We ran HSE06 on r2SCAN geometries on an H on metal at an O vacancy holding one H (charge -1; with two electrons trapped on metals) in amorphous In-Zn oxide (In:Zn = 2:1) (remark: such values missed their lab check, which had only other elements; a learned potential made the glass; most sites may ionize in a larger cell; some sites aren't minima in HSE06; some sites include a lasting rearrangement of the glass; most sites are probably less stable than at charge +1) and found that its size of the quadrupole coupling C_Q of ²H (mean over 22 sites) is 0.050 MHz, its size of the quadrupole coupling C_Q of ²H (lowest of 22 sites) is 0.027 MHz, its size of the quadrupole coupling C_Q of ²H (highest of 22 sites) is 0.080 MHz, its scatter (1σ) of the size of the quadrupole coupling C_Q of ²H (over 22 sites) is 0.013 MHz, its size of the quadrupole coupling C_Q of ²H (mean over the 11 sites where it's bonded to 2 In) is 0.052 MHz and its size of the quadrupole coupling C_Q of ²H (mean over the 5 sites where it's bonded to 1 In and 1 Zn) is 0.045 MHz.